DFT results

Within r2SCAN, Si_Ga near the Al₂O₃/cation-terminated In₀.₅Ga₀.₅As(001) interface (distance into In₀.₅Ga₀.₅As from interface 1: 3.7 Å (upper cation-terminated (001) face of In₀.₅Ga₀.₅As, Al₂O₃ overlayer)) (remark: one site in one model; one charge is only metastable; includes a wider rearrangement of the stack; the same calculation in HSE06 missed its lab check) is found to have a defect transition level (+1/0) above E_V of In₀.₅Ga₀.₅As of 0.96 eV, a defect transition level (+1/-1) above E_V of In₀.₅Ga₀.₅As of 0.88 eV and a defect transition level (0/-1) above E_V of In₀.₅Ga₀.₅As of 0.81 eV.